Computed values

Sc10Sn4N3 (space group I4/mmm, No. 139)
functional: r2SCAN
ε_2^inter(3 eV): 11
ε_2^inter(5 eV): 8.6

CoZn4 (space group I4/mmm)
functional: r2SCAN
ε_2^inter(3 eV): 17
ε_2^inter(5 eV): 6.1

Sc3Au2 (space group P4/mbm, No. 127)
functional: r2SCAN
ε_2^inter(3 eV): 9.0
ε_2^inter(5 eV): 5.7

Hf4NiP (space group P4/mcc, No. 124)
functional: r2SCAN
ε_2^inter(0.5 eV): 84
ε_2^inter(0.75 eV): 55
ε_2^inter(1 eV): 48
ε_2^inter(1.25 eV): 31
ε_2^inter(1.5 eV): 22
ε_2^inter(2 eV): 20

Y2Cu3Al (space group P63/mmc)
functional: r2SCAN
ε_2^inter(0.5 eV): 41
ε_2^inter(0.75 eV): 40
ε_2^inter(1 eV): 48
ε_2^inter(1.25 eV): 37
ε_2^inter(1.5 eV): 25
ε_2^inter(2 eV): 19

Y4Ru2Pd (space group R-3m, No. 166)
functional: r2SCAN
ε_2^inter(0.5 eV): 54
ε_2^inter(0.75 eV): 51
ε_2^inter(1 eV): 35
ε_2^inter(1.25 eV): 30
ε_2^inter(1.5 eV): 33
ε_2^inter(2 eV): 18

TiFe3 (space group Fm-3m, No. 225)
functional: r2SCAN
ε_2^inter(3 eV): 16
ε_2^inter(5 eV): 6.8

AuGeS (space group Amm2, No. 38)
functional: r2SCAN
ε_2^inter(0.5 eV): 0.28
ε_2^inter(0.75 eV): 2.5
ε_2^inter(1 eV): 4.0
ε_2^inter(1.25 eV): 4.2
ε_2^inter(1.5 eV): 3.9
ε_2^inter(2 eV): 3.2